Q: What does r2SCAN meta-GGA give for an O atom (bonded to 1 In, 1 Ga and 2 Zn; 3.07 Å from the defect) at an O vacancy (charge +2; the missing O was bonded to 3 In; nearest metals In at 2.1 Å, In at 2.2 Å, In at 2.2 Å, Zn at 3.0 Å and In at 3.2 Å) in InGaZnO4 in the amorphous state (remark: not checked against measurements; a learned potential made the glass; without the cell's charged background, about 0.2 eV higher per unit of positive charge; with the core hole its sign may differ)?
A: The initial-state oxygen 1s core-electron binding energy minus its mean value in the film without defects is 0.30 eV and the defect-induced initial-state shift in the O 1s binding energy of the same atom is -0.09 eV.